[r2SCAN+rVV10] Sr3Si0.75Ge0.25O (space group Pnma), random solid solution: V/N = 25.4 A^3/atom